DFT results

[r²SCAN] α-PbO2-type tin dioxide: avg. Bader vol. (Sn) = 9.9 Å3, avg. Bader vol. (O) = 12.9 Å3
[r²SCAN] LaRh3Sb [Imma]: avg. Bader vol. (La) = 20.1 Å3, avg. Bader vol. (Rh) = 18.7 Å3, avg. Bader vol. (Sb) = 21.0 Å3